Ni₃AuIn₂ (No. 164) was studied in MACE-MPA-0 (machine-learned potential), where its ΔH_f equals -0.11 eV/atom.